Calculated properties

Pd2CoNiGe2 (P-4m2) was studied in MS-PBEl (remark: doubtful: it includes the strain energy of another functional's geometry), where its mixing energy relative to PdNiGe and PdCoGe in the P4/nmm structure equals -2.961 meV per atom.